DFT results

formula	case	functional	remark	binding energy (positive if bound) relative to interstitial H 7.0 Å into the 4H-SiC (Fermi level at the VBM of 4H-SiC) [eV]	binding energy (positive if bound) relative to interstitial H 7.0 Å into the 4H-SiC (Fermi level at mid-gap of 4H-SiC) [eV]
B on C's site with added H near the interface of SiO2 on the polar faces of 4H-SiC	3.8 Å into the 4H-SiC from interface 1, the Si face, (0001), of 4H-SiC against SiO2	DFT-HSE06	one site in one model; not checked against measurements	1.04	1.67